DFT results

Al2Li2SSe3 (space group C2, monoclinic) was studied in HSE06 (remark: without LO-TO splitting), where its highest Γ-point phonon frequency equals 419 cm⁻¹.
Within PET-OMat-S (machine-learned potential), AgCu2Ru (space group F-43m, cubic) (remark: without LO-TO splitting) is found to have a highest Γ-point phonon frequency of 198 cm⁻¹.
Ca4CuO6Zn (space group C2/m, monoclinic) was studied in PBEsol (remark: without LO-TO splitting), where its highest Γ-point phonon frequency equals 666 cm⁻¹.
Within PET-OMAD-S (machine-learned potential), RhScTi (space group P4/nmm, tetragonal) (remark: without LO-TO splitting) is found to have a highest Γ-point phonon frequency of 299 cm⁻¹.
Within r2SCAN, Cu2ZnSiS4 (space group Pc) (-1% uniaxial strain along [100]) (remark: without LO-TO splitting) is found to have a highest Γ-point phonon frequency of 516 cm⁻¹.
Within PBEsol, Hg2MgTe8Zn5 (space group P3m1, trigonal) (remark: without LO-TO splitting) is found to have a highest Γ-point phonon frequency of 281 cm⁻¹.
Within PBEsol, BaFPt (space group R-3m, rhombohedral) (remark: without LO-TO splitting) is found to have a highest Γ-point phonon frequency of 238 cm⁻¹.
Ca2PdSi (space group Amm2, orthorhombic) was studied in PET-OMAD-S (machine-learned potential) (remark: without LO-TO splitting), where its highest Γ-point phonon frequency equals 337 cm⁻¹.